Computed values

Q: What does CCSD(T)//PBE0-D3(BJ) give for the gas-phase reaction CH3N(CH3)CHO → CH3N(CH3)CO + H (remark: not checked against measurements)?
A: The reaction enthalpy at 298 K is 394.2 kJ/mol.

Task: estimate the rev-vdW-DF2//r2SCAN+rVV10 result for the reaction O-H* + MoCl5 → O-MoCl4* + HCl at a full inhibitor layer of butylphosphonic acid (bound by BuPO3H2 + OH* → PC4H10O3* + H2O; 3.4 per nm²), less one molecule per cell, on amorphous SiO2 surface bearing 4.1 OH groups per nm² (slab cell with a surface area of 1.45 nm²) (remark: not checked against measurements; one patch of a glass that a learned potential made; the separated products may be too high; the slab has a lower form).
Answer: ΔE_rxn (separated reactants → separated products) -0.40 eV

Q: What does r2SCAN on r2SCAN+rVV10 geometries give for the reaction C=C + H2O → C(OH)-CH of one molecule with one C=C bond in amorphous carbon hydrogenated to 36 at.% H (model composition C96H54) (at one 1.37 Å bond picked for a low product, with the attacked C bonded to 1 H and 2 C, and the double bond's other C to 3 C at angles of 108° and 127° to the bond) (remark: the same calculation in r2SCAN+rVV10 missed its lab check on reaction energies; the glass is a bond-switching model)?
A: The energy change on reaction, starting from the free gas and the gas-free glass (negative when favoured) is -0.70 eV.

Q: What does HSE06 on r2SCAN geometries give for an O vacancy holding one H (charge 0; as H on metal; the missing O was bonded to 4 Zn; nearest metals Zn at 1.7 Å, Zn at 2.0 Å, Zn at 2.3 Å, Zn at 2.7 Å and Zn at 3.2 Å) in amorphous Ga-Zn oxide (Ga:Zn = 1:2) (remark: not checked against measurements; a learned potential made the glass; it may ionize in a larger cell; this form is never the stable one in HSE06)?
A: The second-moment width √M2 of the full In, Ga and H ESR hyperfine envelope is 114.9 mT, the rms width of the whole ESR spectrum from In, Ga and H hyperfine coupling with the dominant nucleus omitted is 1.0 mT and the spin delocalization (participation ratio, fraction of the ~160-atom cell) is 0.029.

Task: estimate the HSE06 + Boltzmann transport with a constant mean free path result for Ta3AlC2 in P63/mmc (r2SCAN structure) (remark: the same calculation in r2SCAN missed its lab check; this method found a gap on its coarse mesh, which may be false).
Answer: low-field ordinary Hall constant at 295 K for a field applied along the a direction (positive if hole-like) 8.64 ×10⁻¹⁰ m³/C, ordinary part of the weak-field Hall coefficient at 295 K for H//c (RH < 0 if electron-like) -65.3 ×10⁻¹⁰ m³/C and orientation-averaged normal Hall coefficient at 295 K (low field, negative for n-type conduction) -16.0 ×10⁻¹⁰ m³/C

Q: What does ωB97X-D3(BJ) give for gaseous YF2⁺ (singlet, cation of: yttrium difluoride)?
A: The harm. freq. (mode 1/3, ascending) is 146 1/cm, the harm. freq. (mode 2/3, ascending) is 676 1/cm and the harm. freq. (mode 3/3, ascending) is 684 1/cm.

Task: estimate the PBE0-D3(BJ)//ωB97X-D3(BJ) result for the gas-phase dissociative ionization e⁻ + Si(CH2Ph)Cl3 → Si(CH2Ph)Cl2 + Cl⁺ + 2 e⁻ (remark: not checked against measurements).
Answer: thermochemical threshold at 0 K 17.64 eV

Q: What does harmonic transition-state theory on RPBE//rev-vdW-DF2 give for SiHCl3(a) → SiCl3(a) + H(a) on CoSi(100)-Co/Si (remark: it probably has a faster way to split; an earlier saddle may be higher; further bonds break past the saddle)?
A: The lg(k_rev/s⁻¹) at 300 °C, site-normalised, unit coverages is 6.8 and the reactive sticking coefficient at 300 °C (log10) is -4.3.

Task: estimate the ωB97M-V//ωB97X-D3(BJ) result for gaseous TeCl(SMe) (name: chloro(methanethiolato)tellurium).
Answer: Te 5p contribution to the orbital occupied by the extra electron at the optimized anion geometry 68 %, S 3p contribution to the orbital occupied by the extra electron at the optimized anion geometry 16 %, Cl 3p contribution to the orbital occupied by the extra electron at the optimized anion geometry 12 % and root-mean-square orbital radius r_rms of the excess electron (relaxed anion) 2.1 Å

Q: What does scalar-relativistic r2SCAN give for an isolated system of one neutral argon atom and one neutral germanium atom (lowest-lying state found, central collision (b = 0), energy in the centre-of-mass frame) (remark: not checked against measurements)?
A: The r_min at 1000 eV is 0.518 Å and the r_min at 3000 eV is 0.3449 Å.

Task: estimate the B2GP-PLYP-D3(BJ)//ωB97X-D3(BJ) result for gaseous GaMe2(NEtMe) (name: (ethylmethylamido)dimethylgallium).
Answer: vertical ionization potential 7.83 eV

Task: estimate the ωB97X-D3(BJ) result for gaseous NbMe⁺ (quartet, cation of: methylniobium).
Answer: ZPE 0.877 eV, min. harmonic vib. freq. 232 1/cm and largest harmonic wavenumber 3188 1/cm

Q: What does RPBE on r2SCAN geometries give for an extra Ga atom in amorphous WN (relaxed from the largest voids, mean over sites) (remark: the same calculation in r2SCAN missed its lab check; a learned potential made the glass; some hops end in hardly any well; the glass settled further at some sites; a lower path may be missing; other atoms move most in some hops; single hops understate the barrier to diffusion)?
A: The minimum migration energy for one hop is 1.66 eV and the saddle-point solution energy of the lowest-barrier hop vs. bulk Ga is 2.67 eV.

Q: What does PBEsol give for perovskite cadmium metastannate (remark: a very soft mode makes the permittivity uncertain along one axis; the gap is narrow, which makes responses unsure)?
A: The low-frequency dielectric constant (at 0 K) is 47.

Q: What does transition-state theory on r2SCAN+rVV10 give for the reaction GeH4(g) → GeH3* + H* (dissociative adsorption) at the two atoms of one dimer (bare Ge and bare Ge) on otherwise H-passivated Si(001)-2×1 surface (lateral cell area of 2.36 nm²) (remark: this method missed its lab check on barriers)?
A: The log10 of the reaction rate per free site in s⁻¹ from the gas at 1 Torr and 400 °C is 1.1, the log10 of the reaction rate per free site in s⁻¹ from the gas at 1 Torr and 600 °C is 1.6, the log10 of the reaction rate per free site in s⁻¹ from the gas at 1 Torr and 800 °C is 2.0, the log10 of the reaction rate per free site in s⁻¹ from the gas at 1 Torr and 1000 °C is 2.3, the log10(k/s⁻¹) from the adsorbed state at 400 °C is 8.3 and the log10(k/s⁻¹) from the adsorbed state at 600 °C is 9.2.

Task: estimate the BEEF-vdW on rescaled rev-vdW-DF2 geometries result for a single Ta dopant replacing a host atom 0.7 Å under the Ru(10-10) surface (remark: the same calculation in rev-vdW-DF2 missed its lab check on pure metals).
Answer: substitution energy of Ta for Ru relative to bulk Ta and bulk Ru -1.15 eV and energy change on moving the impurity to this site from an equivalent site 4.6 Å below the surface -0.36 eV